Calculated properties

Calculations on Mn5CoNi intermetallic in R3m, #160 ((0001)-plane biaxial strain: +2%, cell clamped out of plane) with r2SCAN+rVV10 yield an electronic DOS in a window of about ±0.2 eV centered on the Fermi energy of 1.393 states/eV per atom, an energy relative to the unstrained structure of 17.99 meV per atom and an average in-plane stress (σ_xx + σ_yy)/2 (tensile > 0) of 13.19 GPa. Calculations on MoPt5 in P-62m with EAM (force field) yield a mean atomic volume of 15 A^3/atom. With OFR2, we obtain for ZnY2Pd3 intermetallic in P4/mmm, #123 (in the MgY2Pd3 lattice) (remark: doubtful: the k-mesh, or the interpolation on it, may be too coarse) an electronic DOS in a window of about ±0.2 eV centered on the Fermi energy of 0.531 states/eV per atom. Calculations on ordered ReS0.4Se0.8Te0.8 in P3m1, #156 with rev-vdW-DF2 yield an enthalpy of formation of 0.1 eV per atom. With HSE06, we obtain for Mg3TaAu4 intermetallic in P4/mmm, #123 (in the Mg3HfAu4 lattice) an electronic DOS in a window of about ±0.2 eV centered on the Fermi energy of 0.387 states/eV per atom, a modulus of rigidity (Hill average) of 34.19 GPa, a VRH Young's modulus of 90.47 GPa, a C11 of 100.3 GPa, a C12 of 76.51 GPa and a C13 of 74.51 GPa. Calculations on ordered Cd2PdGa0.5Al0.5 in P-6m2, #187 ((0001)-plane biaxial strain: +2.4%, cell clamped out of plane) with r2SCAN yield a mean NN distance of 2.747 Å, a min. Pd–1NN distance of 2.602 Å and a first-shell Pd bond distance (max.) of 3.016 Å. With BEEF-vdW, we obtain for IrCo4Ni2 intermetallic in R3m, #160 an electronic DOS in a window of about ±0.2 eV centered on the Fermi energy of 1.158 states/eV per atom, a spin polarization around the Fermi energy of -47.26 % and a maximum local spin moment of 1.702 μ_B. With PBEsol, we obtain for VNbCN in C2/m, #12 a mean atomic volume of 10 A^3/atom. Calculations on TiCoCu intermetallic in I4mm, #107 ((001)-plane biaxial strain: +2.4%, cell clamped out of plane) with PBEsol yield a mean NN distance of 2.529 Å, a min. Ti–1NN distance of 2.503 Å and a first-shell Ti bond distance (max.) of 3.106 Å. With PBEsol, we obtain for RuIrCo intermetallic in Pmm2, #25 a net magnetic moment μ of 0.2 Bohr magnetons per atom. With PBEsol+DMFT, we obtain for Nb6CuAsP in P-6, #174 (ε_biax = +1.2% in the (0001) plane) a largest paramagnetic-state d-shell local moment at long times of 0.112 μ_B, a max. d-shell μ_inst of 1.750 μ_B and a quasiparticle mass renormalisation of 1.115. Calculations on Sc5Ag4Tl intermetallic in P4/mmm, #123 with OFR2 yield a mean atomic volume of 20 A^3/atom.